{"formula": "Hf4IrPt3", "sg": "Pmm2", "xc": "r2SCAN meta-GGA", "ΔEf [eV/atom]": -1.2}
{"formula": "monoclinic BaCa₂F₈V", "sg": "#10", "xc": "r²SCAN+U", "incompressibility [GPa]": 68}
{"formula": "rhombohedral In₃MgSr₄", "sg": "#166", "xc": "r2SCAN meta-GGA", "incompressibility [GPa]": 28}
{"formula": "monoclinic C₂MgO₆Rb", "sg": "#15", "xc": "r2SCAN meta-GGA", "rubidium 4p occupation number per atom": 6.0, "EF-referenced center of mass of the occupied Rb 4p partial DOS [eV]": -8.92, "carbon 2p occupation number per atom": 1.3, "EF-referenced center of mass of the occupied C 2p partial DOS [eV]": -6.08, "oxygen 2p occupation number per atom": 4.8, "EF-referenced center of mass of the occupied O 2p partial DOS [eV]": -3.38}
{"formula": "hexagonal BaGa₄Ni₆", "sg": "#187", "xc": "r2SCAN meta-GGA", "Ni–Ga nearest-neighbor distance [Å]": 2.41, "Ba–Ga nearest-neighbor distance [Å]": 3.12}
{"formula": "Cd2Ta2O7", "sg": "Fd-3m", "xc": "r2SCAN meta-GGA", "bulk-to-shear modulus ratio": 1.86, "longitudinal wave speed cL [km/s]": 6.02, "transverse sound velocity [km/s]": 3.37, "average sound velocity [km/s]": 3.75, "Debye characteristic temperature [K]": 478, "minimal lattice thermal conductivity (k_min) [W/mK]": 1.3}
{"formula": "hexagonal N₇Si₄SrYb", "sg": "#186", "xc": "HSE06 hybrid DFT", "computed direct gap Eg^dir [eV]": 3.67}
{"formula": "cubic Ba₂HfO₆Tc", "sg": "#225", "xc": "HSE06 hybrid DFT", "computed direct gap Eg^dir [eV]": 2.62}
{"formula": "tetragonal Cr₂MoPd₉", "sg": "#123", "xc": "r2SCAN meta-GGA", "D(EF) [per eV per atom]": 0.99}
{"formula": "Ag4SnP10", "sg": "R3m", "xc": "r2SCAN meta-GGA", "wavelength of the dip in reflectivity [nm]": 630, "reflectance at the local minimum of the reflection spectrum [%]": 36}
{"formula": "orthorhombic In₅SrZn₂", "sg": "#71", "xc": "r2SCAN meta-GGA", "real relative permittivity (n² − k²) at 633 nm": -25, "Im(ε) at 633 nm": 30}
{"formula": "monoclinic BeBr₄KTl", "sg": "#11", "xc": "r²SCAN shifted to the HSE06 gap + SOC", "direct-transition absorption onset at α = 1 × 10⁴ cm⁻¹ [eV]": 4.68, "computed energy difference ΔE (absorption onset minus band gap) [eV]": 0.05, "direct-transition absorption onset at α = 10 × 10⁴ cm⁻¹ [eV]": 4.75, "absorption coefficient at 589 nm from direct transitions [per μm]": 0.00, "η_max of an ideal 0.5 μm thick solar cell (direct transitions only) [%]": 0.0}
{"formula": "rhombohedral AuIrTe₂", "sg": "#166", "xc": "r²SCAN+rVV10", "ΔEf [eV/atom]": -0.1}
{"formula": "orthorhombic Au₂BaSe₄V", "sg": "#23", "xc": "r²SCAN+rVV10", "V–Se nearest-neighbor distance [Å]": 2.36, "Au–Se nearest-neighbor distance [Å]": 2.46, "Ba–Se nearest-neighbor distance [Å]": 3.36}
{"formula": "RhBi4", "sg": "Ia-3d", "xc": "r²SCAN+rVV10", "incompressibility [GPa]": 46}
{"formula": "orthorhombic GaMg₂Si", "sg": "#38", "xc": "r2SCAN meta-GGA", "ΔEf [eV/atom]": -0.1}